With r2SCAN+rVV10, we obtain for the band of the O-H stretch of hydrogen-bonded OH bonded to Si (one mode per cell) at the reacting site before the step O-MoOCl3* + NH3 → O-MoOCl2(NH2)* + HCl (earlier: MoOCl4 binds at O-H and loses Cl as HCl) on alpha-cristobalite SiO2 (101) surface carrying 4.9 × 10¹⁴ single silanols/cm² (lateral cell size 1.6 nm²) a mean length of the stretching bonds of 0.967 Å, a Cartesian force constant between the bond's two atoms (along the bond) of 46.2 eV/Å² and a hydrogen-bond length from H to Cl of 2.28 Å.